Simulation summary

Task: estimate the ωB97X-D3(BJ) result for gaseous SiMe3(nPr) (name: trimethyl(propyl)silane).
Answer: zero-point energy 5.606 eV